scalar-relativistic ωB97M-V run on pair of neutral H and Rb atoms in vacuum, lowest state found, head-on (180° c.m. scattering), c.m. energies (remark: not checked against measurements) finished: distance of closest approach (at 1000 eV) = 0.175 Å, distance of closest approach (at 3000 eV) = 0.0918 Å
scalar-relativistic LDA run on pair of neutral Kr and Te atoms in vacuum, lowest state found, head-on (180° c.m. scattering), c.m. energies (remark: not checked against measurements) finished: distance of closest approach (at 1 eV) = 2.319 Å, distance of closest approach (at 3 eV) = 2.080 Å, distance of closest approach (at 10 eV) = 1.803 Å, distance of closest approach (at 30 eV) = 1.531 Å, distance of closest approach (at 100 eV) = 1.215 Å, distance of closest approach (at 300 eV) = 0.939 Å
scalar-relativistic CCSD(T) run on pair of neutral K and Co atoms in vacuum, lowest state found, head-on (180° c.m. scattering), c.m. energies (remark: not checked against measurements) finished: distance of closest approach (at 1 eV) = 1.966 Å, distance of closest approach (at 3 eV) = 1.717 Å, distance of closest approach (at 10 eV) = 1.412 Å, distance of closest approach (at 30 eV) = 1.165 Å, distance of closest approach (at 100 eV) = 0.900 Å, distance of closest approach (at 300 eV) = 0.693 Å
scalar-relativistic PBE0 run on pair of neutral Si and Ti atoms in vacuum, lowest state found, head-on (180° c.m. scattering), c.m. energies (remark: not checked against measurements) finished: distance of closest approach (at 1 eV) = 1.708 Å, distance of closest approach (at 3 eV) = 1.607 Å, distance of closest approach (at 10 eV) = 1.413 Å, distance of closest approach (at 30 eV) = 1.178 Å, distance of closest approach (at 100 eV) = 0.925 Å, distance of closest approach (at 300 eV) = 0.670 Å
scalar-relativistic PBE0 run on pair of neutral Ni and Pd atoms in vacuum, lowest state found, head-on (180° c.m. scattering), c.m. energies (remark: not checked against measurements) finished: distance of closest approach (at 1 eV) = 1.775 Å, distance of closest approach (at 3 eV) = 1.679 Å, distance of closest approach (at 10 eV) = 1.507 Å, distance of closest approach (at 30 eV) = 1.298 Å, distance of closest approach (at 100 eV) = 1.048 Å, distance of closest approach (at 300 eV) = 0.820 Å
scalar-relativistic r2SCAN run on an isolated pair of neutral Nb and Te atoms, lowest electronic state found, head-on collision, by centre-of-mass energy (remark: not checked against measurements) finished: distance of closest approach (at 1 eV) = 1.965 Å, distance of closest approach (at 3 eV) = 1.899 Å, distance of closest approach (at 10 eV) = 1.748 Å, distance of closest approach (at 30 eV) = 1.534 Å, distance of closest approach (at 100 eV) = 1.236 Å, distance of closest approach (at 300 eV) = 0.959 Å
scalar-relativistic PBE0 run on pair of neutral I and Xe atoms in vacuum, lowest state found, head-on (180° c.m. scattering), c.m. energies (remark: not checked against measurements) finished: distance of closest approach (at 1 eV) = 2.666 Å, distance of closest approach (at 3 eV) = 2.388 Å, distance of closest approach (at 10 eV) = 2.045 Å, distance of closest approach (at 30 eV) = 1.708 Å, distance of closest approach (at 100 eV) = 1.343 Å, distance of closest approach (at 300 eV) = 1.036 Å
scalar-relativistic r2SCAN run on an isolated pair of neutral Al and Cs atoms, lowest electronic state found, head-on collision, by centre-of-mass energy (remark: not checked against measurements) finished: distance of closest approach (at 1 eV) = 2.334 Å, distance of closest approach (at 3 eV) = 2.101 Å, distance of closest approach (at 10 eV) = 1.774 Å, distance of closest approach (at 30 eV) = 1.458 Å, distance of closest approach (at 100 eV) = 1.095 Å, distance of closest approach (at 300 eV) = 0.804 Å
scalar-relativistic PBE0 run on pair of neutral Ca and As atoms in vacuum, lowest state found, head-on (180° c.m. scattering), c.m. energies (remark: not checked against measurements) finished: distance of closest approach (at 1000 eV) = 0.530 Å, distance of closest approach (at 3000 eV) = 0.362 Å
scalar-relativistic CCSD(T) run on an isolated pair of neutral P and Ni atoms, lowest electronic state found, head-on collision, by centre-of-mass energy (remark: not checked against measurements; less sure, as one determinant describes the pair poorly) finished: distance of closest approach (at 1 eV) = 1.559 Å, distance of closest approach (at 3 eV) = 1.488 Å
scalar-relativistic r2SCAN run on pair of neutral Fe and Sb atoms in vacuum, lowest state found, head-on (180° c.m. scattering), c.m. energies (remark: not checked against measurements) finished: distance of closest approach (at 1 eV) = 1.890 Å, distance of closest approach (at 3 eV) = 1.794 Å, distance of closest approach (at 10 eV) = 1.605 Å, distance of closest approach (at 30 eV) = 1.379 Å, distance of closest approach (at 100 eV) = 1.106 Å, distance of closest approach (at 300 eV) = 0.858 Å
scalar-relativistic Hartree-Fock run on pair of neutral O and Ar atoms in vacuum, lowest state found, head-on (180° c.m. scattering), c.m. energies (remark: not checked against measurements) finished: distance of closest approach (at 1 eV) = 2.132 Å, distance of closest approach (at 3 eV) = 1.804 Å, distance of closest approach (at 10 eV) = 1.207 Å, distance of closest approach (at 30 eV) = 0.970 Å, distance of closest approach (at 100 eV) = 0.752 Å, distance of closest approach (at 300 eV) = 0.557 Å
scalar-relativistic PBE0 run on pair of neutral F and Bi atoms in vacuum, lowest state found, head-on (180° c.m. scattering), c.m. energies (remark: not checked against measurements) finished: distance of closest approach (at 300 eV) = 0.750 Å, distance of closest approach (at 1000 eV) = 0.527 Å, distance of closest approach (at 3000 eV) = 0.3573 Å
scalar-relativistic MP2 run on pair of neutral Se and Re atoms in vacuum, lowest state found, head-on (180° c.m. scattering), c.m. energies (remark: not checked against measurements) finished: distance of closest approach (at 1000 eV) = 0.676 Å
scalar-relativistic r2SCAN run on pair of neutral O and Sb atoms in vacuum, lowest state found, head-on (180° c.m. scattering), c.m. energies (remark: not checked against measurements) finished: distance of closest approach (at 1000 eV) = 0.4702 Å, distance of closest approach (at 3000 eV) = 0.3034 Å
scalar-relativistic CCSD(T) run on an isolated pair of neutral V and Hf atoms, lowest electronic state found, head-on collision, by centre-of-mass energy (remark: not checked against measurements) finished: distance of closest approach (at 300 eV) = 0.832 Å, distance of closest approach (at 1000 eV) = 0.618 Å, distance of closest approach (at 3000 eV) = 0.445 Å
scalar-relativistic LDA run on pair of neutral O and Lu atoms in vacuum, lowest state found, head-on (180° c.m. scattering), c.m. energies (remark: not checked against measurements) finished: distance of closest approach (at 1000 eV) = 0.4705 Å, distance of closest approach (at 3000 eV) = 0.3203 Å
scalar-relativistic LDA run on an isolated pair of neutral Se and Cd atoms, lowest electronic state found, head-on collision, by centre-of-mass energy (remark: not checked against measurements) finished: distance of closest approach (at 1000 eV) = 0.652 Å, distance of closest approach (at 3000 eV) = 0.4652 Å
scalar-relativistic LDA run on pair of neutral Li and Tc atoms in vacuum, lowest state found, head-on (180° c.m. scattering), c.m. energies (remark: not checked against measurements) finished: distance of closest approach (at 1000 eV) = 0.3178 Å, distance of closest approach (at 3000 eV) = 0.1841 Å
scalar-relativistic LDA run on pair of neutral Br and Tl atoms in vacuum, lowest state found, head-on (180° c.m. scattering), c.m. energies (remark: not checked against measurements) finished: distance of closest approach (at 300 eV) = 0.954 Å, distance of closest approach (at 1000 eV) = 0.709 Å, distance of closest approach (at 3000 eV) = 0.517 Å
scalar-relativistic r2SCAN run on pair of neutral Cu and As atoms in vacuum, lowest state found, head-on (180° c.m. scattering), c.m. energies (remark: not checked against measurements) finished: distance of closest approach (at 1 eV) = 1.678 Å, distance of closest approach (at 3 eV) = 1.597 Å, distance of closest approach (at 10 eV) = 1.435 Å, distance of closest approach (at 30 eV) = 1.234 Å, distance of closest approach (at 100 eV) = 0.996 Å, distance of closest approach (at 300 eV) = 0.791 Å
scalar-relativistic MP2 run on an isolated pair of neutral Fe and In atoms, lowest electronic state found, head-on collision, by centre-of-mass energy (remark: not checked against measurements; less sure, as one determinant describes the pair poorly) finished: distance of closest approach (at 10 eV) = 1.624 Å
scalar-relativistic r2SCAN run on pair of neutral Na and P atoms in vacuum, lowest state found, head-on (180° c.m. scattering), c.m. energies (remark: not checked against measurements) finished: distance of closest approach (at 1 eV) = 1.933 Å, distance of closest approach (at 3 eV) = 1.743 Å, distance of closest approach (at 10 eV) = 1.408 Å, distance of closest approach (at 30 eV) = 1.075 Å, distance of closest approach (at 100 eV) = 0.794 Å, distance of closest approach (at 300 eV) = 0.586 Å
scalar-relativistic MP2 run on an isolated pair of neutral H and Ir atoms, lowest electronic state found, head-on collision, by centre-of-mass energy (remark: not checked against measurements) finished: distance of closest approach (at 300 eV) = 0.3728 Å, distance of closest approach (at 1000 eV) = 0.2243 Å, distance of closest approach (at 3000 eV) = 0.1307 Å
scalar-relativistic PBE0 run on pair of neutral Mo and Pt atoms in vacuum, lowest state found, head-on (180° c.m. scattering), c.m. energies (remark: not checked against measurements; lacks spin-orbit coupling, which matters here) finished: distance of closest approach (at 1 eV) = 1.832 Å, distance of closest approach (at 3 eV) = 1.758 Å, distance of closest approach (at 10 eV) = 1.610 Å, distance of closest approach (at 30 eV) = 1.419 Å, distance of closest approach (at 100 eV) = 1.181 Å
scalar-relativistic LDA run on an isolated pair of neutral Na and Nb atoms, lowest electronic state found, head-on collision, by centre-of-mass energy (remark: not checked against measurements) finished: distance of closest approach (at 1 eV) = 2.035 Å, distance of closest approach (at 3 eV) = 1.803 Å, distance of closest approach (at 10 eV) = 1.506 Å, distance of closest approach (at 30 eV) = 1.247 Å, distance of closest approach (at 100 eV) = 0.942 Å, distance of closest approach (at 300 eV) = 0.695 Å
scalar-relativistic CCSD(T) run on an isolated pair of neutral Ca and Se atoms, lowest electronic state found, head-on collision, by centre-of-mass energy (remark: not checked against measurements; less sure, as one determinant describes the pair poorly) finished: distance of closest approach (at 30 eV) = 1.348 Å
scalar-relativistic r2SCAN run on an isolated pair of neutral Zr and Ru atoms, lowest electronic state found, head-on collision, by centre-of-mass energy (remark: not checked against measurements) finished: distance of closest approach (at 1000 eV) = 0.670 Å, distance of closest approach (at 3000 eV) = 0.4753 Å
scalar-relativistic ωB97M-V run on pair of neutral K and Te atoms in vacuum, lowest state found, head-on (180° c.m. scattering), c.m. energies (remark: not checked against measurements) finished: distance of closest approach (at 1000 eV) = 0.603 Å, distance of closest approach (at 3000 eV) = 0.4091 Å
scalar-relativistic PBE0 run on pair of neutral Se and Br atoms in vacuum, lowest state found, head-on (180° c.m. scattering), c.m. energies (remark: not checked against measurements) finished: distance of closest approach (at 1 eV) = 1.804 Å, distance of closest approach (at 3 eV) = 1.726 Å, distance of closest approach (at 10 eV) = 1.570 Å, distance of closest approach (at 30 eV) = 1.363 Å, distance of closest approach (at 100 eV) = 1.087 Å, distance of closest approach (at 300 eV) = 0.834 Å
scalar-relativistic Hartree-Fock run on pair of neutral Rb and Hf atoms in vacuum, lowest state found, head-on (180° c.m. scattering), c.m. energies (remark: not checked against measurements; lacks spin-orbit coupling, which matters here) finished: distance of closest approach (at 1 eV) = 2.773 Å, distance of closest approach (at 3 eV) = 2.320 Å, distance of closest approach (at 10 eV) = 1.892 Å, distance of closest approach (at 30 eV) = 1.549 Å, distance of closest approach (at 100 eV) = 1.208 Å
scalar-relativistic LDA run on pair of neutral Pd and W atoms in vacuum, lowest state found, head-on (180° c.m. scattering), c.m. energies (remark: not checked against measurements; lacks spin-orbit coupling, which matters here) finished: distance of closest approach (at 1 eV) = 1.773 Å, distance of closest approach (at 3 eV) = 1.712 Å, distance of closest approach (at 10 eV) = 1.580 Å, distance of closest approach (at 30 eV) = 1.400 Å, distance of closest approach (at 100 eV) = 1.169 Å